Calculations on cubic rubidium lead trichloride with r2SCAN yield a ΔEf of -1.70 eV atom⁻¹.

With r2SCAN, we obtain for CsIrP2O8 in C2/m, No. 12 a ΔEf of -1.90 eV atom⁻¹.